the HfPtPd2(100) surface (#139) (film 7.9 angstroms in thickness) was studied in DFT-PBEsol, where its surface formation energy equals 2.3 J/m2.
Within MACE-MPA-0 (machine-learned potential), the (101) surface of LaRhGeO (P4/nmm) (11.1 Å film) is found to have a surface formation energy of 1.3 J/m2.
Within HISS+SOC, a two-dimensional crystal of Sb2SSeI2 (#6) (3 layers thick) is found to have an average electron effective mass of 0.28 m₀.
Within DFT-PBEsol, a neutral Cl antisite on the Br site (Cl_Br) in Rb2MnCl5Br (#107) (36-atom supercell, elemental reference states) is found to have a formation energy of -0.3 eV.
A neutral Nb vacancy (next to 12 Co, 1 Nb and 3 Ta) in TaNb2WCo8 (P3m1) (36-atom cell, from the pure elements) was studied in r2SCAN+rVV10 (remark: doubtful: the cells may be in different spin or electronic states, so their differences needn't come from the stated change), where its formation energy equals -0.5 eV.
Within DFT-r2SCAN, a Si substitutional on Ge (Si_Ge) (9-fold site) in ScNi6Ge4 (#187) (on 1 of 12 sublattice sites) is found to have a substitution energy E_sub of -0.9 eV.
Within DFT-HSE06, a slab cut parallel to the (100) plane of SrPdAl3 (approximately 13 Å thick, with Sn on the outermost Al sites) is found to have an average DOS within approximately ±0.2 eV of the Fermi level of 0.399 states/eV per atom.
Within DFT-HSE06, a neutral Cd vacancy (site 3 of 6) in Mg2Cd6S3Se5 (Cm) (32-atom cell) is found to have a calculated largest eigenvalue gap in the neighborhood of the Fermi level of 2.030 eV and a calculated gap between the highest occupied and lowest unoccupied levels of 0.000 eV.
Within DFT-PBEsol, Cd5ZnS2Se4 (#157) (remark: doubtful) is found to have a static relative permittivity of 11.
Within WC, the ordered SrNi2Ge0.5Si0.5(10-10) surface (#164) (film 7.0 angstroms in thickness) (remark: doubtful: it includes the strain energy of another functional's geometry) is found to have a surface formation energy of 1.8 J/m2.
Within DFT-PBEsol, the Ti4VGa5(110) surface (#123) (film 5.8 angstroms in thickness) is found to have a surface formation energy of 1.7 J/m2.
Within DFT-r2SCAN, an Y substitutional on La (Y_La) (11-fold site) in La2CoGe2 (#12) (on 1 of 12 sublattice sites) is found to have an average DOS within approximately ±0.4 eV of the Fermi level of 0.736 states/eV per atom.
Within r2SCAN+SOC, a Sn substitutional on Si (Sn_Si) (6-fold site) in ZrNi6Si4 (#187) (on 1 of 12 sublattice sites) is found to have an average DOS within approximately ±0.4 eV of the Fermi level of 0.485 states/eV per atom.
the Y2CuGe6(010) surface (#38) (film 4.0 angstroms in thickness) was studied in PET-OMAD-S (machine-learned potential), where its surface formation energy equals 1.0 J/m2.
Within r2SCAN+SOC, the HfTi2Al2(100) surface (#127) (film 3.7 angstroms in thickness) is found to have an average DOS within approximately ±0.2 eV of the Fermi level of 1.238 states/eV per atom.
Within r2SCAN+rVV10, the NbRu2NiAl2(010) surface (#38) (film 6.3 angstroms in thickness) is found to have an average DOS within approximately ±0.2 eV of the Fermi level of 0.651 states/eV per atom.
Within PBEsol+D3(BJ), a (10-10) slab of strontium telluride (SrTe) (#194) (film 8.0 angstroms in thickness) is found to have an ionization potential (IP) of 5.0 eV.
Within HSEsol, a neutral Co vacancy in W2Ru5Co (Amm2) (32-atom cell) is found to have an average DOS within approximately ±0.4 eV of the Fermi level of 0.594 states/eV per atom.
A Sb substitutional on Sn (Sb_Sn) in tin monoxide (SnO) (#29) (on 1 of 16 sublattice sites) was studied in r2SCAN+rVV10, where its cell length a equals 5.327 Å, its b-axis lattice constant equals 5.577 Å, its cell length c equals 5.058 Å, its average nearest-neighbor distance at the 3-coordinate dopant site equals 2.035 Å and its ΔV_atom/V_atom equals -1.257 %.
Within PET-MAD-S 1.6 (machine-learned potential), PbCdSn2S4 (C2/m) is found to have a VRH shear modulus G of 21.74 GPa, a polycrystalline Young's modulus (Hill) of 55.33 GPa, a max. Γ phonon freq. (computed cell) of 245.9 cm-1, a Poisson's ratio (Voigt–Reuss–Hill average) of 0.273, a longitudinal wave velocity of the polycrystalline aggregate of 3.456 km s⁻¹ and a shear sound speed (polycrystalline) of 1.933 km s⁻¹.
A neutral Te antisite on the Cd site (Te_Cd) in CdIn2SeTe3 (#1) (35-atom supercell, elemental reference states) was studied in DFT-r2SCAN, where its formation energy equals 2.4 eV.
Within DFT-PBEsol, a Nb substitutional on Ti (Nb_Ti) in TiSi3C4 (#38) (on 1 of 6 sublattice sites) is found to have a substitution energy E_sub of 1.5 eV.
A two-dimensional crystal of ordered Mg0.5Cd0.5I2 (#10) (1L) was studied in TASK, where its calculated energy gap equals 3.5 eV.
Within DFT-PBEsol, a Mo substitutional on vanadium (Mo_V) (site 1 of 2) in tavorite LiPVO4F (25% Mo doping) (remark: doubtful: differences from other cells or methods may come from unequal k-meshes, smearings or other settings) is found to have a maximum site-projected spin moment of 1.750 μ_B.